formula	symmetry	case	functional	result	observed
Al4Sr9Ba3O16F4	P422, no. 89	at a temperature of 600 K	r²SCAN	phonon thermal conductivity along the a axis 1.3 W/m·K; κ_lat (b axis) 1.3 W/m·K; c-axis lattice thermal conductivity 1.2 W/m·K	-
SrYO4B	Pnma, no. 62	at a temperature of 300 K	r²SCAN	phonon thermal conductivity along the a axis 3.0 W/m·K; κ_lat (b axis) 4.9 W/m·K; c-axis lattice thermal conductivity 3.0 W/m·K	-
MnP2S6	C2, no. 5	at a temperature of 600 K	r2SCAN+rVV10	phonon thermal conductivity along the a axis 6.7 W/m·K; κ_lat (b axis) 6.4 W/m·K; c-axis lattice thermal conductivity 1.6 W/m·K	-
Ba2Sb2O7	Imma	at 600 K	r²SCAN	phonon thermal conductivity along the a axis 1.7 W/m·K; κ_lat (b axis) 1.9 W/m·K; c-axis lattice thermal conductivity 1.6 W/m·K	-
CoEr6Br10	P-1, no. 2	at a temperature of 300 K	r2SCAN+rVV10	κL 0.89 W/m·K; isotopically pure κph 0.89 W/m·K; lattice thermal conductivity at a grain size of 100 nm 0.67 W/m·K; lattice thermal diffusivity αL 0.64 mm²/s; heat capacity at constant volume (Cv) 1.38 MJ/(m³ K); heat-capacity-weighted relative anharmonic linewidth (% of phonon frequency) 2.2	-
baddeleyite (ZrO2)	-	at a temperature of 300 K	r²SCAN	phonon thermal conductivity along the a axis 9.8 W/m·K; κ_lat (b axis) 12 W/m·K; c-axis lattice thermal conductivity 9.0 W/m·K	thermal conductivity 7.1 W/(m K) (monoclinic, ceramic, 298 K, undoped)
ThNF	R-3m, no. 166	at a temperature of 600 K	r²SCAN	phonon thermal conductivity along the a axis 5.0 W/m·K; κ_lat (b axis) 5.0 W/m·K; c-axis lattice thermal conductivity 2.4 W/m·K	-
In2HfO5	Pnma	at 300 K	r²SCAN	κL 2.6 W/m·K; isotopically pure κph 2.6 W/m·K; lattice thermal conductivity at a grain size of 100 nm 2.1 W/m·K; lattice thermal diffusivity αL 1.0 mm²/s; heat capacity at constant volume (Cv) 2.58 MJ/(m³ K); heat-capacity-weighted relative anharmonic linewidth (% of phonon frequency) 5.8	-